Ta5Rh (space group P4/mmm), (110) surface, 4.6 Å film by HSE06 (remark: doubtful: it includes the strain energy of another functional's geometry) => surface energy 2.7 J/m2
MnFe5Co6 (space group Immm), neutral Fe vacancy (site 2 of 3), 24-atom cell by r²SCAN+rVV10 => DOS near EF (about ±0.4 eV) 0.422 states/eV per atom, near-EF spin polarization -37.20 %, net magnetic moment of the simulation cell (spin only) 52.97 Bohr magnetons, largest on-site spin moment 3.385 Bohr magnetons
Ba8Au2P (space group C2/m), (010) slab, 9.9-Å-thick slab by r²SCAN+D3(BJ)-ATM (remark: doubtful: it includes the strain energy of another functional's geometry) => surface energy 0.4 J/m2
Mn2AlSi (space group P4/mmm), neutral Mn vacancy, 32-atom cell by r²SCAN (remark: doubtful) => mean outward relaxation of the nearest neighbours around the defect -0.087 Å, largest host-atom relaxation distance 0.125 Å
HP-clinoenstatite magnesium metasilicate, Fe on the Si site, Fe doping level: 12.5% by optPBE-vdW => net magnetic moment of the simulation cell (spin only) 3.999 Bohr magnetons, largest on-site spin moment 3.028 Bohr magnetons
Mg6AuBi2 (space group P-62m), (10-10) slab, 19.8-Å-thick slab by PBEsol => vacuum work function 3.7 eV
Sr5Si4 (space group C2/m), (010) slab, 7.2-Å-thick slab by r²SCAN => mean nearest-neighbour (NN) spacing 2.875 Å, z_max − z_min of the slab's atomic positions 5.303 Å, smallest interatomic separation 2.338 Å
YPt2Si (space group Pnma), (100) slab, 3.6-Å-thick slab by BLYP => vacuum work function 3.5 eV
Ni4Zn, (110) film, ~12 Å thick ({210} of the parent cubic lattice) by HSE06 => net magnetic moment μ 0.6 Bohr magnetons per atom
Mg8ScPt6 (space group R-3) by rMS-RPBEl (remark: doubtful: it includes the strain energy of another functional's geometry) => heat of formation -0.7 eV atom⁻¹
Co3Ni (space group Pm-3m), (111) slab, 10.0-Å-thick slab by MEAM (force field) => surface energy 1.8 J/m2
γ-Nb4N3 (space group I4/mmm), Ce substituting for Nb (4-fold site), 25% Ce by optB88-vdW => DOS near EF (about ±0.4 eV) 0.932 states/eV per atom